Computed values

Task: estimate the DFT-HSE06 result for Cu_{i}× in MgNa4Se6Si2 (C2, monoclinic) (26-atom cell, from the pure elements) (remark: doubtful: it includes the strain energy of another functional's geometry).
Answer: ΔEf 2.4 eV

Q: What does DFT-r2SCAN give for V_{Mg}× in MgZn4 (C2/m, monoclinic) (30-atom cell, Zn-rich) (remark: doubtful)?
A: The ΔEf is 0.7 eV.

Task: estimate the r2SCAN+D3(BJ) result for O_{i}× in As2Nb5P4Ta (Cm, monoclinic) (36-atom cell, from the pure elements).
Answer: ΔEf -1.7 eV

Q: What does optB86b-vdW give for Al_{In}× (site 1 of 2) in Al3GaIn2P6 (C2, monoclinic) (36-atom cell, from the pure elements) (remark: doubtful: it includes the strain energy of another functional's geometry)?
A: The ΔEf is -1.0 eV.

Q: What does r2SCAN+D3(BJ)-ATM give for V_{Al}× (site 6 of 6) in Al6As3P2Sb (Pmm2, orthorhombic) (24-atom cell, from the pure elements)?
A: The ΔEf is 3.2 eV.

Q: What does r2SCAN+SOC give for a neutral Sc vacancy (next to 1 Cu, 4 Ir, 3 Mg and 6 Sc) in MgSc4Ir2Cu (R-3m) (32-atom cell, from the pure elements) (remark: doubtful: it includes the strain energy of another functional's geometry)?
A: The ΔEf is 1.0 eV.

Task: estimate the r2SCAN+SOC result for V_{Zr}× (next to 4 C and 2 N) in CHfN3Zr3 (P4mm, tetragonal) (32-atom cell, from the pure elements) (remark: doubtful: it includes the strain energy of another functional's geometry).
Answer: ΔEf 5.3 eV

Task: estimate the DFT-PBEsol result for a neutral Pt vacancy (site 3 of 4) in Pt9AlSn2 (P4/mmm) (24-atom cell, from the pure elements).
Answer: ΔEf 1.2 eV